Al2B3P4As in R3m, (11-20) surface, 6.9 Å film by r²SCAN → electron affinity (EA) 4.55 eV